- reaction MoO2I2(g) + 3/2 N2H4(g) → Mo(s) + 3/2 N2(g) + 2 H2O(g) + 2 HI(g): r2SCAN+rVV10//rev-vdW-DF2 (remark: this method missed its lab check, putting depositions too far uphill) electronic reaction energy 0.32 eV, reaction free energy with each gas at 1 bar (200 °C) -2.02 eV, reaction free energy with each gas at 1 bar (300 °C) -2.43 eV, reaction free energy with each gas at 1 bar (400 °C) -2.83 eV